r2SCAN ΔSCF run on InGaZnO4 in the amorphous phase, Ga atom (with a share of the trapped electrons; neighbours O at 1.93, 1.94 and 2.05 Å; nearest metal Zn at 2.70 Å; 1.95 Å from the defect) at an O vacancy holding one H (charge -1; as H on metal; the missing O was bonded to 1 In, 2 Ga and 1 Zn; nearest metals Ga at 2.0 Å, Zn at 2.0 Å, Ga at 2.2 Å, In at 2.4 Å and Zn at 3.3 Å) (remark: not checked against measurements; a learned potential made the glass; it may ionize in a larger cell; metals trap two of the electrons, and in HSE06 such forms are almost never as stable as charge +1; without the cell's charged background, about 0.2 eV higher per unit of positive charge) finished: ΔEB(Ga 2p) with respect to the pristine-film Ga average = -0.61 eV
PBE0-D3(BJ)/SMD//B3LYP-D4 run on the aqueous cleavage of the Si-Si bond of SiH-Si across the dimer of a nine-atom cage cut from Si(100) and capped with H (a cluster model of silicon) by HF2⁻, 3 further explicit waters, etchant at 1 mol/L, associative path (remark: this method missed its lab check; no saddle was found, so a constrained structure stands in for it) finished: ΔG‡ of TS2 (Si–Si scission, 25 °C) measured from the separated reactants = 82.7 kJ/mol
r2SCAN+rVV10 run on tetragonal (P42/nmc) ZrO2 co-doped with Al on 6.25% and Ga on 6.25% of the cation sites, with compensating vacancies on 3.12% of the O sites, stress-free, one quasi-random Zr28Al2Ga2O62 cell (remark: this method missed its lab check; the polar phase is strongly distorted; the tetragonal cell is distorted, and is tetragonal only on average) finished: energy referenced to the polar Pca21 structure = -25.6 meV per formula unit
ωB97M-V//ωB97X-D3(BJ) run on gas-phase negative ion formation via e⁻ + SiHI2 → SiI2⁻ + H (remark: not checked against measurements) finished: Eth (thermochemical, 0 K) = 0.29 eV
r2SCAN-D4//ωB97X-D3(BJ) run on loss of I⁻ from CH2I on gas-phase electron attachment to leave neutral CH2 (remark: not checked against measurements) finished: Eth (thermochemical, 0 K) = -0.23 eV
RPBE run on Si2=N• dangling bond near the Si3N4/polar Al0.25Ga0.75N interfaces, 2.4 Å into the amorphous Si3N4 from interface 2, the N face, (000-1), of Al0.25Ga0.75N against Si3N4, total charge 0, reaction: N• + H2 → N-H + H (remark: one path at one site in one model; an end point may not be fully relaxed; not checked against measurements) finished: EIS − E(DB⁰) − E(H2, gas) = 0.77 eV, TS energy referenced to the separated reactants, neutral dangling bond and gas-phase H2 = 1.65 eV, total-energy change from separated reactants to separated products = 0.73 eV
CCSD(T)//ωB97X-D3(BJ) run on ionizing collision of an electron with a free ZrOI2 molecule producing ZrI2 + O⁺ + 2e (remark: not checked against measurements; a large triples correction) finished: Eth (thermochemical, 0 K) = 21.25 eV
r2SCAN+rVV10 run on hydroxylated α-cristobalite SiO2(101) with 4.9 single silanols per nm², reaction O-AlEt2* + H2O → O-AlEt(OH)* + C2H6 (co-reactant's ligand exchange; following O-H* + AlEt3 → O-AlEt2* + C2H6; the grafted Al is bonded to one O and one OH of the surface), 1.63 nm² cell finished: Bader charge on the reacting Al atom in the transition state = 2.49 e, Bader charge on the reacting C atom in the transition state = -0.62 e
r2SCAN+rVV10 run on freestanding (110)-oriented film of rocksalt MgO (Fm-3m, 10 cation layers thick), 2×2 cell, with 1 H2O taken up on each face per 50 Å² cell (remark: not checked against measurements; sensitive to the arrangement of H; the k-mesh can miss a band edge) finished: bulk-referenced electron affinity (average of the two surfaces) = 0.08 eV
r2SCAN run on tetragonal (P42/nmc) HfO2:Ba with Ba at a cation-site fraction of 3.12% and compensating V_O at an O-site fraction of 1.56%, stress-free, one quasi-random Hf31BaO63 cell (remark: not checked against measurements; the tetragonal cell is distorted, and is tetragonal only on average) finished: orientationally averaged ε∞ = 4.72
ωB97M(2)//ωB97M-V run on gas-phase reaction BiH2Cl → BiH + HCl (remark: not checked against measurements; the products need a change of spin) finished: one-step enthalpic barrier at 298 K = 144.3 kJ/mol
PBEsol at r2SCAN's lattice run on diamond cubic Si [Fd-3m], As on Si's site next to interstitial C, charge +1, C1 symmetry finished: average distance between the defect C and its 2 neighbouring Si atoms in a supercell of 64 lattice sites sampled at a single k-point = 1.771 angstrom
optB88-vdW//rev-vdW-DF2 run on the reaction cyclo[CH2CH2CHCHCH]* → CpH* + H* on Rh(211) (remark: not checked against measurements) finished: energy change of the surface reaction, each species adsorbed on its own = -0.39 eV
DD-RSH-CAM run on cristobalite-like GeSe2 [I-42d], oxygen at the selenium position (remark: a further charge may be stable; the carriers may be the host's own) finished: lower limit of the stable charge states = -2 e
transition-state theory on rev-vdW-DF2//r2SCAN+rVV10 run on bare W(110), pentakis(dimethylamido)tantalum adsorbed on a full inhibitor layer of butanethiol (bound by BuSH → C4H9* + S* + ½ H2; 2.7 per nm²), less one molecule per cell,, 1.48 nm² cell, gas at 10 Pa (remark: not checked against measurements; the inhibitors move aside, over an unknown barrier; with estimated vibrations) finished: log10 θ_mol,eq (fractional, non-reactive) at 250 °C = -6.2
PBE0-D3(BJ)//ωB97X-D3(BJ) run on gas-phase reaction TiF4 + CH3OH → Ti(CH3O)F3 + HF (remark: the same calculation in ωB97M-V missed its lab check on transition metals' reaction enthalpies) finished: ΔH of reaction at 298 K = 17.7 kJ/mol
r2SCAN+rVV10//rev-vdW-DF2 run on the reaction chd* → cyclo[CCHCH2CH2CHCH]* + H* on Co(0001), chd: 1,3-cyclohexadiene (remark: not checked against measurements) finished: energy change of the surface reaction, each species adsorbed on its own = 0.28 eV
r2SCAN run on GaAs (F-43m) with C on 3.12% of the As sites (6.9×10²⁰ cm⁻³), periodic array of neutral dopants, at the undoped r2SCAN lattice, site symmetry -43m (remark: not checked against measurements) finished: mean C nearest-neighbour bond length = 2.055 angstrom, displacement Δr of C relative to the host lattice site = 0.00 angstrom, mean radius R1 of the replaced atom's first coordination shell in the dopant-free host = 2.454 angstrom
transition-state theory on r2SCAN+rVV10 run on amorphous Al2O3 surface with an OH density of 7.2 nm⁻², tricarbonyl(cycloheptatriene)molybdenum adsorbed on a full inhibitor layer of acetic acid (bound by AcOH + OH* → C2H3O2* + H2O; 5.4 per nm²), less one molecule per cell,, 1.11 nm² cell, gas at 10 Pa (remark: not checked against measurements; one patch of a glass that a learned potential made; the reference layer relaxed to a lower form; the slab has a lower form; with estimated vibrations) finished: log10 θ_mol,eq (fractional, non-reactive) at 250 °C = -6.5
PBEsol run on wurtzite ZnO, Si_i migration, path: the lowest for long-range travel within one plane, charge +4 (remark: a rival form or path lies close; not checked against measurements) finished: ΔVm (> 0 if the migration barrier rises under compression) = 11.7 Å^3, strain derivative of the migration barrier for biaxial strain in the (001) plane (tensile positive) = -42 meV/%, (∂Em/∂ε)_min over orientations, uniaxial stress along [100], tension positive = -55 meV/%, maximum strain derivative of the migration barrier over orientations, uniaxial stress along [100] (tensile strain positive) = 12 meV/%
r2SCAN-D4//ωB97X-D3(BJ) run on gas-phase electron-impact dissociative ionization C(OH)2 + e⁻ → OH⁺ + C(OH) + 2e⁻ (remark: not checked against measurements) finished: Eth (thermochemical, 0 K) = 17.51 eV
r2SCAN with HSE06 band edges run on cuprite (Cu2O), aluminum at the copper position finished: ZPL (h⁺ capture at q = 0) = 1.21 eV, structural relaxation energy after a defect of charge 0 captures a hole = 0.05 eV, full width at half maximum of the emission band at 300 K for hole capture at charge 0 = 0.13 eV
HSE06 (relaxed in HSE06) run on F_O in amorphous In-Ga-Zn-O (In:Ga:Zn = 1:3:2), at an O site originally bonded to Ga at 1.79 Å, Zn at 1.94 Å, Zn at 2.10 Å, In at 2.41 Å, Fermi level at the conduction band minimum, against ½F2 and ½O2 (remark: a learned potential made the glass; not checked against measurements; one site in one model; the ion has left its site, so it's more like an interstitial near a neutral vacancy) finished: defect formation energy E^f[X^q] for q = -1 = 0.03 eV
optB88-vdW//rev-vdW-DF2 run on Ru(chd)(CO)3 adsorbed on Ru(0001) precovered with 10.1 O per nm², 1.59 nm² cell, chd: 1,3-cyclohexadiene (remark: the same calculation in rev-vdW-DF2 missed its lab check on clean surfaces) finished: binding energy to the surface (negative if bound) = -1.24 eV, change in adsorbate binding energy from the clean surface (positive = weakened, negative = strengthened) = 2.21 eV
r2SCAN+rVV10 run on a 3-atom Mo cluster on Si0.5Ge0.5(100)-(2×1), with one H on each dimer atom, lowest form found, including any reaction with the surface (remark: this method missed its lab check; an atom lies within the surface; it reacts with the surface, and a lower structure may well be missing) finished: formation energy per atom with respect to bulk metal = 2.13 eV, cohesive energy per atom of the adsorbed cluster, including its bonding to the surface, vs. free atoms (positive = bound) = 3.86 eV
r2SCAN+rVV10 on rescaled r2SCAN geometries run on RhAl [Pm-3m], C_i migration (remark: not checked against measurements) finished: migration barrier for 3D diffusion without ZPE correction = 0.45 eV, energy barrier to diffusion in 3D with zero-point vibrational energy from r2SCAN = 0.41 eV
scalar-relativistic r2SCAN run on an isolated pair of neutral Rb and Re atoms, lowest electronic state found finished: HOMO energy at 0.35 Å = -3.49 eV, HOMO energy at 0.4 Å = -4.97 eV, HOMO energy at 0.45 Å = -5.95 eV, HOMO energy at 0.5 Å = -6.05 eV, HOMO energy at 0.6 Å = -5.88 eV, HOMO energy at 0.7 Å = -5.76 eV
r2SCAN+rVV10 run on m-ZrO2 (111) slab in vacuum (P21/c, 2 cation layers), bare (remark: not checked against measurements) finished: average metal–oxygen bond distance for surface O bonded to 2 cations = 2.01 angstrom, average Bader charge on surface O atoms bonded to 2 cations = -1.27 e, average metal–oxygen bond distance for surface O bonded to 3 cations = 2.15 angstrom, average Bader charge on surface O atoms bonded to 3 cations = -1.33 e, average metal–oxygen bond distance for surface O bonded to 4 cations = 2.21 angstrom, average Bader charge on surface O atoms bonded to 4 cations = -1.34 e
r2SCAN with semicore states run on amorphous 2:1:3 indium-gallium-zinc oxide, O atom (bonded to 2 In and 1 Ga at 1.82 to 2.17 Å), defect-free, quenched sample 2 (remark: such values missed their lab check; a learned potential made the glass) finished: nuclear quadrupole coupling constant C_Q of ¹⁷O = 4.69 MHz
r2SCAN+rVV10 run on tetragonal (P42/nmc) ZrO2:La with La at a cation-site fraction of 12.5% and compensating V_O at an O-site fraction of 3.12%, clamped to the polar phase's (111) plane at +2% biaxial strain, in its own lowest orientation, one quasi-random Zr28La4O62 cell (remark: this method missed its lab check; the tetragonal cell is distorted, and is tetragonal only on average) finished: average low-frequency dielectric constant at constant strain = 34.5, static permittivity normal to the film at fixed strain, with its fourfold axis at about 55° to the film's normal = 27.6, lowest eigenvalue of the clamped static dielectric tensor = 22.0, intermediate principal static dielectric constant at constant strain = 31.3, largest principal static dielectric constant at fixed strain = 50.4
DD-PBE0 on r2SCAN geometries run on excess Ru atom dissolved in P-doped SiO2 glass with P:Si of 1:8, charge +2, Fermi level at mid-gap, mean over cells' lowest sites (remark: not checked against measurements; the glass is a bond-switching model) finished: solution energy (atomic Ru reference) = -1.62 eV
r2SCAN+rVV10//rev-vdW-DF2 run on reaction Ir(MeCp)(cod)(g) + 75/4 O2(g) → Ir(s) + 14 CO2(g) + 19/2 H2O(g), cod: 1,5-cyclooctadiene (remark: this method missed its lab check, putting depositions too far uphill) finished: reaction energy (electronic) = -77.20 eV, Gibbs free energy of reaction at 200 °C and 1 bar partial pressure of each gas = -79.20 eV, Gibbs free energy of reaction at 300 °C and 1 bar partial pressure of each gas = -79.71 eV, Gibbs free energy of reaction at 400 °C and 1 bar partial pressure of each gas = -80.22 eV